First-principles data

1. MoIr2Co (I4/mmm), neutral H interstitial, 32-atom cell, from the pure elements: MACE-MPA-0 (machine-learned potential) defect formation enthalpy ΔH<sub>f</sub> 0.25 eV